DFT results

Compound & Space group & Method & Result \\
\hline
triclinic LaBePuN₃ & P1̄, #2 & r²SCAN & net spin moment 0.67 μ_B/atom \\
orthorhombic LaIrPd & Imma, #74 & r²SCAN & calculated band gap 0.00 eV \\
trigonal AcSnSbO₆ & P3̄1c, #163 & r²SCAN & r2SCAN gap without SOC 3.76 eV \\
tetragonal BaCu₂Sn₂ & I4/mmm, #139 & r²SCAN & unscreened plasma frequency 5.13 eV; vF,rms 7.97 ×10⁵ m/s; resistivity–mean free path product (ρλ) 15.4 ×10⁻¹⁶ Ω m²; min. plasma freq. 4.95 eV; largest principal value of ωp 5.47 eV; ρλ product along the best axis 15.0 ×10⁻¹⁶ Ω m² \\
monoclinic Ti₂VZn₂ & C2/m, #12 & r²SCAN & first-neighbor distance r(Zn–Zn) 2.57 angstrom; V–Zn nearest-neighbor distance 2.60 angstrom; Ti–V nearest-neighbor distance 2.64 angstrom \\
cubic Ba₇Mg & Fm3̄m, #225 & r²SCAN & Vzz at the Mg nucleus 0.38 ×10²¹ V/m²; EFG asymmetry parameter η at the Mg site 0.00; magnitude of e²qQ/h at the Mg site 1.83 MHz; highest NQR transition frequency for Mg 0.548 MHz \\
monoclinic Sc₄Cu₂Ga₅ & P2/m, #10 & r²SCAN & ħω_p (intraband, unscreened) 4.25 eV; smallest principal Drude plasma energy ħω_p 3.45 eV; energy of the lowest-lying plasmon 14.08 eV; LSPR quality factor −ε′/ε″ (λ = 633 nm) 0.10; absorptance averaged over the solar spectrum in the opaque limit 40 %; fraction of daylight transmitted by a 10-nm-thick film 30 % \\
monoclinic TlInBr₄ & P2/c, #13 & r2SCAN+rVV10 & average Tl Bader charge 0.72 e; average In Bader charge 1.46 e; average Br Bader charge -0.54 e \\